Calculated properties

LAK on r2SCAN geometries predicts that a Ga atom (bonded to 4 O; to 5 O without the defect; 3.21 Å from the defect) at an O vacancy (charge 0; the missing O was bonded to 3 Ga; nearest metals Ga at 1.7 Å, Ga at 1.9 Å, Ga at 3.1 Å, Ga at 3.2 Å and Ga at 3.7 Å) in amorphous form of Ga₂O₃ (remark: such values missed their lab check; a learned potential made the glass; includes a lasting rearrangement of the glass) has a quadrupole coupling C_Q of ⁷¹Ga of -15.8 MHz.